Computed values

r2SCAN gives an O atom (bonded to 1 In, 1 Ga and 1 Zn; 2.92 Å from the defect) at interstitial H (charge +1; as a hydroxyl; nearest metals Ga at 2.5 Å, Zn at 2.5 Å, Zn at 2.5 Å, Zn at 2.6 Å and Zn at 2.9 Å) in amorphous In-Ga-Zn oxide (In:Ga:Zn = 1:1:4) (remark: such values missed their lab check; a learned potential made the glass) a C_Q(¹⁷O) of -3.95 MHz and an EFG asymmetry parameter η of 0.83.
ωB97M-V/SMD//B3LYP-D4 gives the first transition state in the aqueous oxidation of the Ge-Ge bond of GeH2F-GeH3 (a cluster model of germanium) by peracetic acid (3 further explicit waters, etchant at 1 mol/L, multistep oxidation; at this point: Ge-O forms and 2 H transfers) a Wiberg bond order (WBO) of the germanium–germanium bond to the leaving group of 0.96, an IAO partial charge of the central Ge of 0.73 e, an IAO atomic charge on the departing Ge atom of 0.24 e and a Wiberg bond index (WBI) for the incipient Ge–O bond of 0.32.
r2SCAN+rVV10//rev-vdW-DF2 predicts that loss of one H atom from adsorbed CH3CH2CH2 to the surface, forming CH3CH2CH* and H*, on Si-terminated Mo3Si(110) (remark: the same calculation in rev-vdW-DF2 missed its lab check) has a forward barrier Ea,fwd, referenced to the adsorbed reactant of 0.98 eV.
rev-vdW-DF2//r2SCAN+rVV10 gives RuCp2 adsorbed on Si(100)-(2×1), with one H on each dimer atom (0.85 intact molecules per nm²) (remark: not checked against measurements) an adsorbate binding energy Eb (more negative = stronger binding) of -0.51 eV.
harmonic transition-state theory on RPBE//rev-vdW-DF2 gives the Mo(OH)Cl4* + H* → MoCl4* + H2O* step on the (321) surface of Mo (remark: only an estimate, as no saddle converged) a log10 of the forward rate coefficient in s⁻¹ per surface site at 200 °C, for unit coverages of the reactants of 6.6, a log10 of the forward rate coefficient in s⁻¹ per surface site at 300 °C, for unit coverages of the reactants of 8.2 and a log10 of the forward rate coefficient in s⁻¹ per surface site at 400 °C, for unit coverages of the reactants of 9.3.
DD-RSH-CAM gives interstitial Al in cubic Y2O3 (remark: a lower state may be missing; the host's gap may be too wide; this method missed its lab check) a triple donor level (+2/+3) above Ev of 5.28 eV, a triple donor level (+2/+3) below Ec of 1.80 eV, a transition level (0/+2) above Ev of 6.01 eV and a transition level (0/+2) below Ec of 1.07 eV.
HSE06 + Boltzmann transport with a constant relaxation time gives Mg2Ir5B2As in P4/mbm, no. 127 (crystal structure from r2SCAN) (remark: the same calculation in r2SCAN missed its lab check on Hall coefficients for a constant mean free path; may not be converged; so anisotropic that a polycrystal's value can lie far from the mean) an ordinary Hall coefficient for B ∥ a and ωcτ ≪ 1 at 295 K (RH < 0 for electrons) of 1.59 ×10⁻¹⁰ m³/C, an ordinary Hall coefficient R0 in the low-field limit (T = 295 K, H ∥ c, negative for electrons) of -4.85 ×10⁻¹⁰ m³/C and an orientation-averaged normal Hall coefficient at 295 K (low field, negative for n-type conduction) of -0.557 ×10⁻¹⁰ m³/C.
PBEsol predicts that Al5/Ta(110) (non-reacted adsorption configuration) (remark: the same calculation in r2SCAN+rVV10 missed its lab check) has an energy of the heaped or upright form less the flat-lying form of 0.48 eV.
r2SCAN-D4//ωB97X-D3(BJ) gives the reaction HfCl3(NH3)(g) + e⁻ → HfCl3⁺(g) + NH3(g) + 2e⁻ (remark: not checked against measurements) a reaction threshold energy from thermochemistry at 0 K of 8.78 eV.
transition-state theory on r2SCAN+rVV10 predicts that the reaction C-H* + RuO4 → C-(RuO4·H)* at a full inhibitor layer of 1,3-dimethylimidazol-2-ylidene (bound by IMe + H* → C5H9N2*; 0.7 per nm²) on methylated amorphous SiO2 (a model of SiOCH), with 2.8 Si-CH3 and 1.4 OH per nm² (1.45 nm² cell, gas at 10 Pa) (remark: not checked against measurements; an unconfirmed saddle; one patch of a glass that a learned potential made; the product can fall back, so it assumes a further step that takes 1 s; the slab may have a lower form; with estimated vibrations) has a log10(net TOF / s⁻¹) at 150 °C, without competing reactions of -8.2, a log10(net TOF / s⁻¹) at 250 °C, without competing reactions of -6.7 and a log10(net TOF / s⁻¹) at 350 °C, without competing reactions of -6.2.
rev-vdW-DF2 with HSE06 band edges predicts that a Sn-on-Sb substitution in alpha-Sb2Te3 (atoms exchanged with reservoirs of the pure elements) (remark: an unsure finite-size correction; not checked against measurements) has an energy of defect formation with the Fermi level at the gap centre of -0.48 eV and a ground-state defect charge for EF − EV = Eg/2 of -1 e.
ωB97X-D3(BJ) gives an intermediate in the gas-phase ligand-exchange reaction AlF3 + AlH3 → AlHF2 + AlH2F (total spin 0, having both the existing and the new bonds) an Al–F separation for the bond that undergoes scission in the reaction of 1.79 Å, a Mayer bond order for the aluminum–fluorine bond that undergoes cleavage in the reaction of 0.62, an Al–H separation for the bond that undergoes scission in the reaction of 1.77 Å, a Mayer bond order for the aluminum–hydrogen bond that undergoes cleavage in the reaction of 0.44, a d(Al–H) for the bond formed by the reaction of 1.69 Å and a MBO of the Al–H bond that forms in the reaction of 0.52.
r2SCAN gives a self-supporting film (orientation (110), thickness 1.48 nm) of IrAl in Pm-3m, no. 221 (7 monolayers) (remark: not checked against measurements) an excess energy with respect to bulk at 0 K of 0.225 eV per atom and an energy relative to bulk, normalised to the nominal surface area (T = 0 K) of 1.99 J/m².
scalar-relativistic ωB97M-V predicts that a free pair of neutral scandium and bismuth atoms (unrestricted formalism, lowest electronic state obtained) (remark: unlike r2SCAN's) has a number of excess majority-spin electrons at a distance of 1.6 Å of 0.00.
r2SCAN with HSE06 band edges gives Fe on Si's site in GeSi3 in P-4m2 (an ordered alloy, on the 2g site with 2 Si + 2 Ge neighbours at a mean 2.38 Å, in the growth that favours it most, with chemical potentials relative to the elements of -0.84 eV for Fe and 0 eV for Si) (remark: not checked against measurements) a formation energy E_f of the defect with charge 0 for a Fermi level at the top of the valence band of 3.26 eV, a formation energy E_f of the defect with charge -1 for a Fermi level at the top of the valence band of 3.78 eV and an energy of defect formation with the Fermi level at the gap centre of 3.26 eV.
r2SCAN on HSE06 geometries gives the complex formed by a N-on-O substitution and interstitial H in monoclinic ZrO2 (charge +1, spin 1/2, on the O site with 3 Zr at a mean 2.09 Å, about C1 symmetry, nucleus: O with 4 Zr at 2.17 to 2.32 Å and 1 H at 2.31 Å, 2.79 Å from the atom with the most spin) (remark: this charge is never the stable one) a ¹⁷O quadrupole coupling constant of -0.67 MHz and a net unpaired spin inside the atomic Voronoi polyhedron of 0.009 electrons.